compound; space group; case; method; remark; result
AuIn2Ni2; P3m1; -; TM; -; density of states within about 0.4 eV of the Fermi level 0.572 states/eV per atom
Nb7Au; P4/mmm; Ti substituting for Nb (site 3 of 3), 1 in 28; DFT-PBEsol; -; density of states within about 0.4 eV of the Fermi level 0.891 states/eV per atom
Ca2MnIr4P3; P-4m2; Cu substituting for Ir (site 2 of 3), 12.5% Cu; DFT-PBEsol; not the ground state; "density of states within about 0.4 eV of the Fermi level 0.503 states/eV per atom; spin polarisation near the Fermi level -1.75 %; net spin moment of the cell 2.653 μB; largest spin moment on one atom 1.540 μB"
Cu3Au-type Pt3Sn; -; Si_Sn defect, 1 in 8; DFT-r2SCAN; -; density of states within about 0.4 eV of the Fermi level 0.331 states/eV per atom